| crystal | symmetry | system | functional | remark | ΔEf [eV atom⁻¹] |
|---|---|---|---|---|---|
| As6B5Ga | Cm | - | r2SCAN | - | -0.04 |
| LiBiO3 (lithium bismuthate) | R-3c | - | PBEsol | doubtful: it includes the strain energy of another functional's geometry | -1.19 |
| CN2Ta2W | Amm2 | - | PBEsol | - | -0.95 |
| Ga2AlP3 (gallium aluminum phosphide) | Cc | - | MACE-MPA-0 (machine-learned potential) | - | -0.49 |
| Sr6GaBiO2 (strontium gallium bismuth oxide) | P4/mmm | - | PBE | - | -1.41 |
| Ga4P2NAs | Ima2 | - | MACE-MPA-0 (machine-learned potential) | - | -0.26 |
| Y2Sc2AlN5 | Cm | - | MACE-MPA-0 (machine-learned potential) | - | -1.59 |
| CoNiSi4 (cobalt nickel silicide) | C2/m | - | MACE-MPA-0 (machine-learned potential) | - | -0.45 |
| AgKO3Si | C2/c | - | PBE+D3(BJ) | doubtful: it includes the strain energy of another functional's geometry | -1.83 |
| Pd2SiGe | P21 | - | PET-OMAD-S (machine-learned potential) | doubtful: it relaxed to a cell whose proportions differ from the given one's by over 8% | -0.46 |
| ordered Si0.5Ge0.5O2 | C222_1 | - | r2SCAN | doubtful: it includes the strain energy of another functional's geometry | -2.40 |
| ordered Sn0.125Ge0.25Si0.625 | Amm2 | - | PBEsol | - | 0.07 |
| ordered Sc0.6In0.4N | C2/m | - | PBE | doubtful: it includes the strain energy of another functional's geometry | -0.97 |
| SrPbTi2O6 (strontium lead titanium oxide) | Fm-3m | - | MACE-MPA-0 (machine-learned potential) | - | -2.88 |
| CGe3 | R3m | - | PBEsol | - | 0.54 |
| WVS4 (tungsten vanadium sulfide) | C2/m | nanosheet, thickness 1 layer | optB88-vdW | doubtful: it includes the strain energy of another functional's geometry | -0.97 |